Calculated properties

According to r²SCAN+rVV10, the band of the Hf-O stretch of O bonded to Hf and Ti (mixed with the Hf-O stretch of OH bonded to Hf; one mode per cell) at the reacting site after the step Hf-O-H* + Ti(OMe)4 → Hf-O-Ti(OMe)3* + MeOH (earlier: HfCl4 binds at O-H and loses Cl as HCl, then H2O replaces the grafted group's Cl with OH, releasing HCl (three times)) on (101) surface of α-cristobalite SiO₂ with 4.9 Q³ silanols/nm² (1.6 nm² cell) (remark: the product may have lower forms; less sure, as it couples to atoms that were held) has a band composition (share of the assigned motion) of 54 %.